{"formula": "Mo(OH)* ⟶ Mo* + OH* dissociation on the Si-terminated (110) facet of Mo5Si3", "xc": "rev-vdW-DF2", "remark": "an earlier saddle may be higher", "length of the breaking Mo-O bond in the transition state [Å]": 2.74, "ν_imag of the transition state (magnitude, slab frozen) [cm^-1]": 488, "net Bader charge of the adsorbate at the transition state [e]": -0.54, "ZPE correction to Ea,fwd [eV]": -0.01}
{"formula": "MoOCl4(ads) → MoCl4(ads) + O(ads) on Mo(110) at a Cl precoverage of 8.0 nm⁻²", "case": "slab cell with a surface area of 1.12 nm²", "xc": "rev-vdW-DF2", "remark": "the layer rearranges into a higher form than its reference, and a lower one may exist", "length of the breaking Mo-O bond in the transition state [Å]": 2.91, "ν_imag of the transition state (magnitude, slab frozen) [cm^-1]": 35, "net Bader charge of the adsorbate at the transition state [e]": -1.38, "ZPE correction to Ea,fwd [eV]": -0.01}
{"formula": "the reaction MoO(NH)(OH)Cl2* → Mo(NH)(OH)Cl2* + O* on Mo/N-terminated β-Mo2N(001)", "xc": "rev-vdW-DF2", "length of the breaking Mo-O bond in the transition state [Å]": 3.04, "ν_imag of the transition state (magnitude, slab frozen) [cm^-1]": 145, "net Bader charge of the adsorbate at the transition state [e]": -1.80, "ZPE correction to Ea,fwd [eV]": -0.02}
{"formula": "splitting of chemisorbed MoOI into adsorbed MoI and an oxygen adatom on Si-terminated Mo3Si(110)", "xc": "rev-vdW-DF2", "length of the breaking Mo-O bond in the transition state [Å]": 2.43, "ν_imag of the transition state (magnitude, slab frozen) [cm^-1]": 38, "net Bader charge of the adsorbate at the transition state [e]": -1.19, "ZPE correction to Ea,fwd [eV]": -0.02}
{"formula": "the reaction MoOCl3* → MoCl3* + O* on Si-terminated hexagonal MoSi2(10-11)", "xc": "rev-vdW-DF2", "remark": "the surface itself rearranges", "length of the breaking Mo-O bond in the transition state [Å]": 2.72, "ν_imag of the transition state (magnitude, slab frozen) [cm^-1]": 82, "net Bader charge of the adsorbate at the transition state [e]": -2.46, "ZPE correction to Ea,fwd [eV]": -0.01}